Computed values

[r2SCAN] LaInF6 (210) surface (space group #225), outermost layer F, subsurface F and LaInF2: E_SS − E_V (filled surface states) = 1.59 eV, unoccupied surface-state depth (E_c − E_ss) = 0.85 eV, scalar surface stress ½ Tr f (positive if tensile) = 0.4 N/m
[r2SCAN] Ba2CaPt7B2 (space group R-3m), (10-11) surface, ending in half a plane of Pt over Ba: vacuum work function = 2.6 eV